Simulation summary

Ac₂O₃ (space group Cmcm, orthorhombic), temperature: 300; Boltzmann equation in r2SCAN; mean lattice thermal conductivity in r2SCAN at 300 K 2.64 W/(m K); lattice thermal conductivity in its worst direction at 300 K by the Boltzmann equation in r2SCAN 1.95 W/(m K); ratio of the best direction's lattice thermal conductivity to the worst's at 300 K by the Boltzmann equation in r2SCAN 1.81; mean width of the phonons, as a share of their frequency, at 300 K by the Boltzmann equation in r2SCAN 3.69 %; share of the lattice thermal conductivity that is tunnelling between modes at 300 K by the Boltzmann equation in r2SCAN 12.68 %
Ag₂Hf₄ScB₈ (space group P3m1, trigonal); DFT (r2SCAN); shear modulus 124 GPa; Young's modulus 300 GPa